[DFT (r2SCAN)] Sr2Nb5O9 in P4/mmm, r2SCAN structure: ρ₀λ product along a (constant mean free path approximation) = 21.4 ×10⁻¹⁶ Ω m², ρ₀λ product along c (constant mean free path approximation) = 140 ×10⁻¹⁶ Ω m², resistivity scaling figure of merit ρλ (constant-λ approximation, from orientation-averaged σ) = 29.9 ×10⁻¹⁶ Ω m²
[RPBE] (336̄4) twin boundary in TaN of WC structure type (remark: not checked against measurements; a lower structure may exist): γ_GB = 2.975 J/m²
[HSE06-D3(BJ)//r²SCAN+rVV10] amorphous HfO2 with 6.7 OH per nm², HfI4 adsorbed on a full inhibitor layer of trimethoxy(propyl)silane (bound by Si(nPr)(OMe)3 + H* → SiC5H13O2* + CH4O; 2.5 per nm²), 1.19 nm² cell (remark: not checked against measurements; one patch of a glass that a learned potential made): molecular adsorption energy, E(surface + molecule) − E(surface) − E(molecule) = -0.78 eV
[r²SCAN+rVV10//rev-vdW-DF2] bond scission of adsorbed BH₂ that gives BH* and H* on rhodium (211) (remark: the same calculation in rev-vdW-DF2 missed its lab check; the slab's lower magnetic state isn't used): transition-state energy relative to the adsorbed reactant = 0.01 eV